Simulation summary

At the r2SCAN+SOC level, electrons as charge carriers in lithium strontium phosphide Li4SrP2 (R-3m) shows a Seebeck coefficient at 300 K (doping 1e+18 per cm³) of -524 μV/K, a Seebeck coefficient at 300 K (doping 1e+19 per cm³) of -328 μV/K, a Seebeck coefficient at 300 K (doping 1e+20 per cm³) of -147 μV/K and a Seebeck coefficient at 300 K (doping 1e+21 per cm³) of -42 μV/K.